| Compound | Symmetry | Case | Functional | Remark | Result |
|---|---|---|---|---|---|
| orthorhombic Ni₄Ru₅Nb₃ | Pmmm | - | WC | - | computed bandgap energy 0.00 eV |
| BaCaAu2As2 | P-3m1 | - | PET-OMat-S (machine-learned potential) | - | min. optical phonon freq. at Γ (imag. as negative) 44.93 cm^-1 |
| orthorhombic BiLa₄Mg₄As₃O₂ | Amm2 | - | HSE06 hybrid DFT | - | average DOS within approximately ±0.4 eV of the Fermi level 0.367 states/eV per atom |
| tetragonal ZnCdMg₂Te₄ | I-42m | biaxial ε∥ = -2%, (001) plane | DFT (PBEsol) | - | computed bandgap energy 1.53 eV |
| tetragonal CoIr₂MgC | P4/mmm | - | SevenNet-l3i5 (machine-learned potential) | - | compression modulus 220 GPa |
| rhombohedral CdCo₃Ca₂ | R-3m | parallel spins | LDA (VWN) | - | magnetic moment per atom 0.54 μ_B/atom |
| monoclinic CoHf₂Ge | P2₁/m | - | r2SCAN meta-GGA | - | unit-cell parameter a 5.329 Å; lattice parameter b 3.718 Å; lattice constant c 7.408 Å; density 11.78 g cm⁻³; mean nearest-neighbor separation 2.535 Å; interaxial angle β in the conventional cell 110.2 degrees |
| orthorhombic Zr₂TaC | Cmmm | constrained to the TaTi₂C lattice | DFT-LDA | - | average DOS within approximately ±0.2 eV of the Fermi level 0.553 states/eV per atom; average band velocity magnitude at EF 4.415 10⁵ m/s |
| orthorhombic HfSc₃N₄ | Cmmm | under uniaxial strain of -1% in the [001] direction | MACE-MPA-0 (machine-learned potential) | - | energy relative to the unstrained structure 1.555 meV atom⁻¹; uniaxial stress (tension positive) -4.386 GPa |
| monoclinic In₂Ag₄Ca₃ | C2/m | under uniaxial strain of +1.2% in the [100] direction | r2SCAN meta-GGA | - | unit-cell parameter a 11.43 Å; lattice parameter b 4.745 Å; lattice constant c 9.091 Å; density 5.832 g cm⁻³; mean nearest-neighbor separation 2.923 Å; minimum first-shell coordination distance d_min of Ca 3.117 Å |
| cubic VSr₂GeO₆ | Fm-3m | [001]–[110] shear strain: +0.75% | r2SCAN meta-GGA | doubtful: the gap is so narrow that the bands may be crossed or inverted | computed bandgap energy 0.14 eV |
| rhombohedral AlLaP₂O₆ | R-3m | at 10 GPa | QSGW | doubtful: the k-points may have missed a band edge, or a crossing of bands | computed minimum vertical band gap 6.381 eV |
| cubic CH₄ | I-43m | at 1.5 GPa | HSE06+D3 | doubtful: two programs disagree under rVV10 | cell volume per atom 7.6 Å3/atom |
| orthorhombic AlZn₂NSe₂ | Cmc2₁ | - | SevenNet-0+D3(BJ) (machine-learned potential) | - | formation energy from the elements -0.72 eV per atom |
| Ni3Te2 | Cmcm | - | DFT (PBEsol) | - | formation energy from the elements -0.16 eV per atom |
| tetragonal Bi₂NiSc | P4/nmm | at 1 GPa | r2SCAN meta-GGA | - | unit-cell parameter a 4.441 Å; lattice constant c 8.933 Å; density 9.831 g cm⁻³; mean nearest-neighbor separation 2.838 Å; minimum first-shell coordination distance d_min of Ni 2.623 Å; longest Ni bond length in the first coordination shell 3.141 Å |